Computed values

According to DFT-r2SCAN, interstitial O at the coincidence interface of Al-terminated θ-CuAl2(001) with Ta-terminated WC-type TaN(0001) (one solute atom per 1.08 nm², matched at 3:15 surface cells, rotated by 15°, TaN strained by 0.1% and -3.7%) (remark: not checked against measurements; an idealized interface, with no sites tried inside the TaN) has an E_seg,min (bulk interstitial reference in CuAl2, negative = bound) of -0.76 eV.